With HSE06 on r2SCAN geometries, we obtain for a Zn atom (neighbours O at 1.93, 1.96 and 2.03 Å; H at 1.75 Å; nearest metal Ga at 2.89 Å; 1.75 Å from the defect) at an O vacancy with one H 2.2 Å away (charge 0; as H on metal; the missing O was bonded to 2 In and 1 Ga; the metals nearest to the vacant site are In at 1.7 Å, Ga at 1.9 Å, In at 2.9 Å, Zn at 3.2 Å and In at 3.4 Å) in amorphous In-Ga-Zn oxide (In:Ga:Zn = 3:1:1) (remark: not checked against measurements; a learned potential made the glass; it may ionize in a larger cell; the isotropic part lacks core polarization; this form is never the stable one in HSE06) a zinc-67 isotropic hyperfine constant of 53.5 MHz, a principal ⁶⁷Zn HFCC (smallest in magnitude) of 49.0 MHz, a ⁶⁷Zn hyperfine coupling A_yy (intermediate-magnitude principal value) of 49.4 MHz and a principal value of A(⁶⁷Zn) with the largest magnitude of 62.0 MHz.
Calculations on wurtzite AlN with 4.17% Ca and 4.17% Sn on the cation sublattice (zero stress, one Al44Ca2Sn2N48 SQS supercell, coherent switching path through the planar layered-hexagonal structure) with r2SCAN+rVV10 (remark: not checked against measurements) yield a barrier height for polarization switching of 236.0 meV per formula unit, an E_reversed − E_initial (dopants fixed in place) of 4.0 meV per formula unit and a ferroelectric polarization P_s along c, half of the total reversal 2P_s of 130.9 μC/cm2.
Calculations on an interstitial sulfur atom (S_{i}) in β-CSi (ground-state configuration along the migration path) with HSE06 (remark: not checked against measurements) yield a lowest principal value of the elastic dipole tensor for q = +2, E_F = E_VBM (positive = expansive) of 19.7 eV, a middle principal elastic dipole moment at charge +2, Fermi level at VBM (sign convention: positive expands the crystal) of 23.4 eV and a largest principal value of the elastic dipole tensor in charge state +2 with the Fermi level at the VBM (positive for lattice expansion) of 44.8 eV.
With r2SCAN, we obtain for an O vacancy near the interface of orthorhombic HfO2(100) on amorphous SiO2 (3.3 Å into the amorphous SiO2 from interface 2, at a site bonded to 2 Si) (remark: one site in one model; a metastable level in HSE06; the same calculation in HSE06 missed its lab check) a trap level E_t(+2/+1) referenced to E_V of orthorhombic HfO2 of 1.24 eV and a trap level E_t(+1/0) referenced to E_V of orthorhombic HfO2 of 0.14 eV.
With ωB97M-V/SMD//B3LYP-D4, we obtain for intermediate II of the aqueous-phase hydrolysis of Si–Ge in SiF3–Ge(GeH3)3 (SiGe cluster) (3 further explicit waters, in pure water, associative path; at this point: with the bond broken and a new group on the center) an IAO net charge q(Si) of the central atom of 2.13 e, a partial charge on the leaving germanium from intrinsic atomic orbital analysis of -0.41 e and a Wiberg bond index of the newly formed Si–O bond of 0.84.
With RPBE, we obtain for CuBe (Pm-3m) (in shear on (112) along [-1-11], other stresses relaxed) (remark: the same calculation in r2SCAN missed its lab check; the structure may change to another form before the highest stress) a theoretical strength in shear τ_th (first local maximum of the Cauchy stress) of 4.20 GPa.
Calculations on the reaction NH3(g) + C2H5* → NH2* + C2H6(g) (exchange with a surface group; the molecule's H atom bonds to the surface group's C atom, and the rest of the molecule stays on the surface) at a surface In atom on otherwise clean InN(11-20) (a neighbouring N bears H, 1.40 nm² cell) with transition-state theory on rev-vdW-DF2//r2SCAN+rVV10 (remark: not checked against measurements; the barrier may be largely the molecule's release from another site) yield a log10 of the gas-surface reaction rate in s⁻¹ per free site at a reactant gas pressure of 1 Torr and 400 °C of 0.9, a log10 of the gas-surface reaction rate in s⁻¹ per free site at a reactant gas pressure of 1 Torr and 550 °C of 1.2, a log10 of the gas-surface reaction rate in s⁻¹ per free site at a reactant gas pressure of 1 Torr and 700 °C of 1.4, a common logarithm of the rate constant in s⁻¹ for the adsorbed reactant to cross the barrier at 400 °C of 1.3, a common logarithm of the rate constant in s⁻¹ for the adsorbed reactant to cross the barrier at 550 °C of 3.5 and a common logarithm of the rate constant in s⁻¹ for the adsorbed reactant to cross the barrier at 700 °C of 5.0.
Calculations on the polar Pca2₁ phase of ZrO2 with 12.5 cat.% Ce ((001) film, -2% biaxial strain, Zr28Ce4O64 SQS cell, homogeneous polarization switching with polar and spacer layers interchanged) with r2SCAN+rVV10 (remark: this method missed its lab check; real films switch at far lower fields) yield an intrinsic switching field from the maximum slope of the energy path, forward of 7.0 MV/cm and a backward-switching intrinsic E_c, from the steepest gradient of the energy–polarization path of 6.1 MV/cm.
With HSE06, we obtain for H_i near the interface of In0.5Ga0.5As grown pseudomorphically on InP(001) (in InP, 1.1 Å from interface 1, +1 charge state attached to 1 P, -1 charge state attached to 2 In) (remark: one site in one model; one charge is only metastable; its depth differs with its charge; this method missed its lab check) a Fermi level position above the InP VBM where the stable charge state changes between +1 and -1 of 1.27 eV and a distance below the InP CBM of the Fermi level at which charge states +1 and -1 have equal formation energy of 0.05 eV.
With RPBE//rev-vdW-DF2, we obtain for the reaction ZrF4* + AlI3* → AlFI3* + ZrF3* on Al-terminated D023-ZrAl3(110) (remark: close to its periodic image, so may depend on the cell's size; further bonds break past the saddle) an activation energy relative to the separately adsorbed reactants of 1.31 eV.
Calculations on the GeH3 + CHF3 abstraction channel of the gas-phase GeH4 + CF3 reaction with ωB97M-V//ωB97X-D3(BJ) yield an Eckart transmission coefficient for the highest-energy transition state at 100 °C of 1.2, an Eckart transmission coefficient for the highest-energy transition state at 200 °C of 1.1, an Eckart transmission coefficient for the highest-energy transition state at 300 °C of 1.1 and an Eckart transmission coefficient for the highest-energy transition state at 400 °C of 1.
Calculations on the reaction CN* → C* + N* on Sc/Si-terminated ScSi(010) (axes c < a < b) with rev-vdW-DF2 yield a d(C–N) at the transition state for the bond being cleaved of 2.06 angstrom, a magnitude of the imaginary frequency at the transition state in the rigid-slab approximation of 350 cm-1, a net Bader charge on the adsorbate in the activated complex of -2.97 e and a zero-point energy contribution to the forward activation barrier of -0.06 eV.
With r2SCAN+rVV10 on rev-vdW-DF2 geometries, we obtain for an ordered monolayer of the phosphonic acid C4H11O3P (R-PO(OH)2 → RPO3H* + H*, R = butyl, H* on a surface anion) on bare GaN(10-10) (4.06 molecules per nm², 2 per cell) (remark: this kind of calculation missed its lab check; such changes were mostly too negative; protons moved, so the layer isn't quite the equation's product) a coating-induced vacuum level shift without band bending of 0.53 eV.
Calculations on the reaction SH* → S* + H* (decomposition of an adsorbed fragment; the group's H moves to a surface P atom that is three or more bonds from its site, and its S atom bonds to a surface In atom that is two bonds from its site) at two bonded surface atoms (In-SH and P-H) on otherwise adsorbate-free InP(110) surface (periodic surface cell, 1.47 nm²) with r2SCAN+rVV10 yield a zero-point vibrational correction to E_a, from the start of the path of -0.07 eV and a zero-point correction to ΔE_rxn of 0.00 eV.
With r2SCAN+rVV10//rev-vdW-DF2, we obtain for the reaction HCOOH* → COOH* + H* on Ru(0001) precovered with 1.3 (Cp) per nm² (1.59 nm² cell) (remark: the same calculation in rev-vdW-DF2 missed its lab check on clean surfaces' barriers) an intrinsic activation energy of the surface step, from the adsorbed reactant of 0.11 eV and an E_TS − E(separately adsorbed products) of 1.09 eV.
With PBEsol, we obtain for polar orthorhombic (Pca21) ZrO2 with Lu on 6.25% of the cation sites and compensating vacancies on 1.56% of the O sites (clamped to the polar phase's (001) plane at 0% biaxial strain, in its own lowest orientation, one quasi-random Zr30Lu2O63 cell) (remark: not checked against measurements) a ΔE vs. polar Pca21 film of 0.0 meV per formula unit.